DFT results

β-MoSi2 (space group P6222) | r2SCAN meta-GGA | calculated band-gap energy 0.16 eV
CoSn₂O₂F₃ (space group #14) | r2SCAN+U+rVV10 | calculated band-gap energy 2.21 eV